First-principles data

Ni₂Se₃ (R3̄c, #167), (101̄1) slab, film 10.0 angstroms in thickness / DFT-r2SCAN / mean distance to the nearest neighbour: 2.306 Å / distance between the film's outermost nuclei: 8.981 Å / shortest distance between two atoms: 2.238 Å
RbAgHgSe₂ (C2/m, #12), (010) slab, film 6.6 angstroms in thickness / DFT-r2SCAN / mean distance to the nearest neighbour: 2.690 Å / distance between the film's outermost nuclei: 4.984 Å / shortest distance between two atoms: 2.472 Å